| crystal | system | method | remark | result |
|---|---|---|---|---|
| β-Si3N4(0001) with 6.0 NH2 and 6.0 NH per nm² | those unreacted N-H bonds that were held in place (22 per cell) around the step N-H* + SiMe2(NMe2)2 → N-SiMe(NMe2)2* + CH4, 1.5 nm² cell | finite-field PBEsol | not checked against measurements; each bond is taken as a local mode | sum of the infrared intensities of their stretching vibrations before the step, for light polarized along the surface normal 222 km/mol |
| hydroxylated α-cristobalite SiO₂(101) (single silanols, 4.9 OH/nm²) | those unreacted O-H bonds that were held in place (3 per cell) around the step O-H* + HfCl4 → O-HfCl3* + HCl, cell covering 1.6 square nanometres | finite-field PBEsol | not checked against measurements; the product may have lower forms; each bond is taken as a local mode | total IR absorption intensity of these bonds' stretches in the step's product state (E-field along the surface normal) 30 km/mol |